{"compound": "tetragonal calcium magnesium manganese oxide (CaMg14MnO16)", "space_group": "P4/mmm, #123", "method": "r²SCAN+U", "density [g/cm³]": 3.68, "energy above competing phases [meV/atom]": 43}
{"compound": "monoclinic Ge2Te3", "space_group": "C2, #5", "method": "r²SCAN+D4", "density [g/cm³]": 5.10, "energy above competing phases [meV/atom]": 17}